| crystal | space group | case | functional | remark | result |
|---|---|---|---|---|---|
| SiH$_{3}$OC(CF$_{3}$)(CHC(CF$_{3}$)(O))(ads) → SiH$_{2}$OC(CF$_{3}$)(CHC(CF$_{3}$)(O))(ads) + H(ads) on Rh(111) | - | - | r2SCAN+rVV10//rev-vdW-DF2 | the same calculation in rev-vdW-DF2 missed its lab check; it probably has a faster way to split; no saddle was found on the path; the slab's lower magnetic state isn't used; a reactant or product has no intact minimum; further bonds break past the saddle | top of the proposed energy profile, with the gas-phase reactant as the zero of energy -0.51 eV |
| gas-phase dissociation WF5(SMe) → WF5 + SMe | - | - | PBE0-D3(BJ)//ωB97X-D3(BJ) | not checked against measurements | bond dissociation energy D_0 2.34 eV |
| rutile TiO2 with 2 La for Ti and 1 O vacancy in 8 formula units | - | lowest arrangement found, (110) film clamped to the lattice of SnO2, space group P1, the ideal rutile cell's axes a ≤ b | LDA | the same calculation in PBEsol on the r2SCAN+rVV10 structure missed its lab check; the rutile cell is probably only metastable; the rutile cell is partly reconstructed; for one orientation of the dopants | optical relative permittivity parallel to a 5.02; ε^∞_bb 5.16; clamped-ion dielectric constant in the c direction 5.42 |
| ZrO$_{2}$:(Gd,Nb) in the polar Pca2₁ phase, on 6.25% and 6.25% of cation sites respectively | - | stress-free, one quasi-random Zr28Gd2Nb2O64 cell, single domain, axis 1 the long one and 3 along the polarization as counted from fluorite | r2SCAN+rVV10 | - | clamped-ion contribution to the piezoelectric constant e33 0.66 C/m2; e33 − e33^(0), with e33^(0) the clamped-ion term -2.48 C/m2; clamped-ion C33 419 GPa |
| corundum (Al$_{2}$O$_{3}$) | - | H$_{i}$-C$_{Al}$ pair, charge -1, spin 1/2, about C1 symmetry, nucleus: O with 1 C at 1.42 Å and 3 Al at 1.93 to 2.02 Å, 1.42 Å from the atom with the most spin | DD-PBE0 on HSE06 geometries | this charge is never the stable one | a$_{iso}$(¹⁷O) -25.0 MHz; electron–nuclear dipolar coupling constant T for ¹⁷O (A∥ = A$_{iso}$ + 2T) -11.6 MHz; quadrupolar coupling constant χ of oxygen-17 -7.84 MHz; net spin within the atom's Voronoi cell 0.059 electrons |
| a-InGaZnO$_{4}$ (cooling rate 270 K/ps) | - | Zn atom (neighbours O at 1.98, 2.03, 2.07, 2.16 and 2.45 Å; nearest metal Ga at 2.91 Å; 2.51 Å from the defect) at interstitial H (charge +1; as a hydroxyl; nearest metals In at 2.5 Å, Zn at 2.5 Å, Zn at 2.7 Å, Zn at 2.7 Å and In at 2.7 Å) | r2SCAN | not checked against measurements; a learned potential made the glass; without the cell's charged background, about 0.2 eV higher per unit of positive charge; with the core hole its sign may differ | Zn 1s binding energy shift in the initial-state approximation, relative to the Zn mean in the pristine film 0.67 eV; initial-state Zn 1s core-level binding energy shift relative to the same atom in the defect-free structure 0.33 eV |
| Li-site Er at the (11-20) 180° domain boundary in R3c LiNbO$_{3}$ | - | the Y wall, charge +2, defect at (0.25, 0.25, 0.25) of the non-polar parent's rhombohedral cell, one defect per 82 Å² of wall | PBEsol on r2SCAN+rVV10 geometries | not checked against measurements | clean-wall barrier for an equal wall area 0.172 eV |
| ZnEt2 adsorbed on AlN(0001), with NH2 on three in four of the top Al atoms and NH3 on the rest | - | coverage 1.00 per nm², intact | ωB97M-V//r2SCAN+rVV10 | not checked against measurements; the slab has an unscreened polarization field | E$_{slab}$+ads − E$_{slab}$ − E$_{ads}$,free -0.63 eV |
| free pair of neutral niobium and bismuth atoms | - | lowest electronic state found, head-on collision, by centre-of-mass energy | scalar-relativistic PBE0 | not checked against measurements; lacks spin-orbit coupling, which matters here | classical turning point at 1 eV 2.099 Å; classical turning point at 3 eV 2.009 Å; classical turning point at 10 eV 1.816 Å; classical turning point at 30 eV 1.577 Å; classical turning point at 100 eV 1.273 Å |
| interstitial H near the interfaces of Hf$_{0.5}$Zr$_{0.5}$O$_{2}$ on an interfacial SiO$_{2}$ layer on Si(001) | - | 1.4 Å into the amorphous Hf0.5Zr0.5O2 from interface 3, the second interface of SiO2 with Hf0.5Zr0.5O2, bonded to 1 O at charge +1, bonded to 2 Hf + 1 Zr at charge -1 | r2SCAN | one site in one model; includes a wider rearrangement of the stack; its depth differs with its charge; the same calculation in HSE06 missed its lab check | ε(+1/-1) − E$_{VBM}$, Si 0.26 eV |
| clean W(110) vs. SiOCH modelled as methylated a-SiO$_{2}$ with 2.8 Si-CH$_{3}$/nm² and 1.4 OH/nm² | - | initial uptake of tetrakis(dimethylamido)hafnium after the inhibitor butanal (100 Pa; a layer with a one-molecule gap in each cell wherever it stays), precursor at 10 Pa | transition-state theory on optB88-vdW//r2SCAN+rVV10 (no better than guessing on published processes) | r2SCAN+rVV10 missed its lab check on sticking probabilities; first steps on ideal surfaces, not a film's selectivity; one patch of a glass that a learned potential made; the limits are for a further step that takes 1 s or no time; the slab may have a lower form; this approach missed its lab check on selectivity; uptake on SiOCH may be too high; uptake on W(110) may be too high | lower limit of log10 of the uptake-rate ratio W(110)/SiOCH at 150 °C -5.0; lower limit of log10 of the uptake-rate ratio W(110)/SiOCH at 250 °C -6.1; lower limit of log10 of the uptake-rate ratio W(110)/SiOCH at 350 °C -6.8; log10(uptake rate on W(110) / uptake rate on SiOCH) at 150 °C, upper limit -2.7; log10(uptake rate on W(110) / uptake rate on SiOCH) at 250 °C, upper limit -4.3; log10(uptake rate on W(110) / uptake rate on SiOCH) at 350 °C, upper limit -5.3 |
| (La, W) co-doped monoclinic HfO$_{2}$ (P21/c) with 6.25% La and 3.12% W on the cation sites | - | stress-free, one quasi-random Hf29La2WO64 cell | r2SCAN+rVV10 | not checked against measurements | shortest pseudocubic lattice parameter 5.128 Å; median of the three pseudocubic lattice parameters 5.218 Å; maximum pseudocubic lattice parameter 5.284 Å |
| single Sn atom on suspended single-layer GaSe with one V_Se in the top face | - | - | r2SCAN+rVV10 | not checked against measurements; may not be converged; assumes that the spin changes freely | penetration barrier through the sheet from the most stable site 2.79 eV |
| Ge-substituted Pca2₁ Hf$_{0.5}$Zr$_{0.5}$O$_{2}$, 3.12% of cation sites | - | stress-free, one quasi-random Zr16Hf15GeO64 cell, uniform polarization reversal with the polar and spacer layers swapping roles | PBEsol | the same calculation in r2SCAN+rVV10 missed its lab check; another path to the same state is lower; real films switch at far lower fields | intrinsic switching field from the maximum slope of the energy path, forward 14.5 MV/cm; intrinsic coercive field from the maximum slope of the switching path, backward 14.4 MV/cm |
| α-cristobalite SiO$_{2}$(101) with 4.9 Q³ silanols/nm² | - | N atom (in C9H27N3Sn; bonded to H, 2 C and Sn) of reacted Sn(iPr)(NMe2)3 (turned into C9H27N3Sn (with H2 from the slab, on O)), coverage 0.61 per nm² | PBEsol ΔSCF on r2SCAN+rVV10 geometries | its lab check passed, but had no case like this; other products may be lower | BE(N 1s) relative to E$_{vac}$ of the surface prior to adsorption (single-line experimental calibration) 406.27 eV |
| second TS of F⁻-induced Si–N bond scission in aqueous Si(CH$_{2}$SiH$_{3}$)(OH)$_{2}$-NHSiH$_{3}$ (a molecular model of SiCN) | - | 3 further explicit waters, etchant at 1 mol/L, associative path; at this point: H transfer | B3LYP-D4/C-PCM | - | Si–N_LG distance (LG: leaving group) 1.949 Å; magnitude of the imaginary frequency ν‡ 1060 1/cm |
| IrAl | Pm-3m | free-standing 0.44 nm diameter [111] nanowire, 6 atoms per repeat, as Al3Ir3 | RPBE on rescaled r2SCAN geometries | not checked against measurements | energy per atom relative to the bulk crystal at 0 K 1.728 eV/atom; energy relative to bulk, normalised to the nominal surface area (T = 0 K) 2.24 J/m^2 |
| gaseous Mo2(iPr-amd)2(OAc)2 | - | from the crystal with space group P-1, 1 formula unit per primitive cell | r2SCAN on an unrelaxed geometry taken from a crystal | - | energy of the S = 1 state relative to the S = 0 state 146 kJ/mol; energy of the S = 2 state relative to the S = 0 state 467 kJ/mol; energy of the S = 3 state relative to the S = 0 state 780 kJ/mol |
| amorphous In-Ga-Zn oxide (In:Ga:Zn = 3:1:2) | - | Ga atom (neighbours O at 1.82, 1.83, 1.86 and 1.90 Å; nearest metal Ga at 3.13 Å), defect-free, quenched sample 3 | r2SCAN ΔSCF | not checked against measurements; a learned potential made the glass | Ga 2p core-level binding energy shift relative to the Ga average in the defect-free film 0.14 eV |
| amorphous indium gallium zinc oxide with an atomic ratio of In:Ga:Zn = 4:2:3 | - | O atom (bonded to 2 In and 1 Ga; 3.00 Å from the defect) at an O vacancy (charge 0; the missing O was bonded to 1 In and 2 Ga; nearest metals Ga at 1.5 Å, In at 1.7 Å, Ga at 2.9 Å, In at 3.0 Å and Zn at 3.2 Å) | LAK on r2SCAN geometries | such values missed their lab check; a learned potential made the glass | ¹⁷O quadrupolar coupling constant C_Q 4.91 MHz |
| beta-Si3N4 | P63/m | interstitial C, charge +4, atom: N with 1 C at 1.33 Å and 2 Si at 1.77 Å, 1.3 Å from the defect | HSE06 ΔSCF on r2SCAN geometries | such values missed their lab check | N 1s BE shift referenced to the same crystallographic site in the pristine host 4.33 eV; N 1s core-level binding energy shift relative to the average over N sites in the perfect crystal 4.43 eV |
| Pd$_{3}$Bi$_{2}$S$_{2}$ | C2/m | r2SCAN structure, axes c < b < a | HSE06 + Boltzmann transport with a constant relaxation time | the same calculation in r2SCAN missed its lab check on Hall coefficients for a constant mean free path; so anisotropic that a polycrystal's value can lie far from the mean | ordinary Hall effect (OHE) coefficient averaged over orientations at 295 K (weak field, negative for electrons) 4.00 ×10⁻¹⁰ m³/C |
| Si-O bond breaking by OH⁻ (aqueous, SiO_xN_y cluster model SiF$_{3}$-OSi(NH$_{2}$)$_{3}$) | - | 3 further explicit waters, etchant at 1 mol/L, associative path | ωB97M-V/SMD//B3LYP-D4 | this method missed its lab check | ΔG‡(25 °C, largest rise from reactants or any earlier minimum) 54.2 kJ/mol; lg(k/s⁻¹) per bond from Eyring theory at 25 °C and c(etchant) = 1 mol/L 3.3 |
| hydroxylated (-111) surface of monoclinic ZrO$_{2}$, with 4.5 bridging OH groups per nm² | - | reaction C5H7O2* + H2O → Hacac + OH* at a full inhibitor layer of acetylacetone (enol) (bound by Hacac + OH* → C5H7O2* + H2O; 3.0 per nm²), 1.33 nm² cell, gas at 10 Pa | transition-state theory on r2SCAN+rVV10 | this method missed its lab check on layers' densities and losses; an upper limit | Arrhenius activation energy of the surface reaction starting from the adsorbed state at 250 °C 1.52 eV; log10 A (s⁻¹), reaction from the adsorbed state, 250 °C 12.4; log k (base 10, k in s⁻¹) for the surface reaction from the adsorbed state at 250 °C -2.2; lg of the reactive collision probability at the surface at 250 °C -11.5 |